DFT results

## Sr2SnO4 (space group Cmce), Zr substituting for Sr, 1 in 8
rMS-RPBEl results
remark: doubtful: it includes the strain energy of another functional's geometry
substitution energy: 0.1 eV

## rhombohedral TiW (space group R3, No. 146), Ta incorporated on the W sublattice (12-fold site), 1 out of 16
hybrid DFT (HSE06) results
substitution energy: 0.0 eV

## monoclinic ordered ZrS1.5Te0.5 (space group C2/m, No. 12), Br incorporated on the S sublattice (site 2 of 3), 1 out of 18
r2SCAN+D3(BJ) results
substitution energy: 0.2 eV

## Co2Pt3Ni4 (space group C2/m), Ag substituting for Pt (next to 3 Co, 7 Ni and 2 Pt), 1 in 12
SevenNet-l3i5 (machine-learned potential) results
substitution energy: 1.0 eV